(101) face of alpha-cristobalite SiO₂ carrying 4.9 hydroxyls per square nanometre as single silanols, C atom (in a molecule with no bond to the surface; bonded to 3 H and C; one of 2 alike) of intact adsorbed acetone, coverage 0.61 per nm² / r2SCAN ΔSCF on r2SCAN+rVV10 geometries (remark: not checked against measurements) / core-level C 1s binding-energy shift (relative to C bonded to 3 H and C in gaseous acetone) 0.05 eV / initial-state part of the C 1s shift (relative to C bonded to 3 H and C in gaseous acetone) 0.78 eV / final-state (screening) part of the C 1s shift (relative to C bonded to 3 H and C in gaseous acetone) -0.73 eV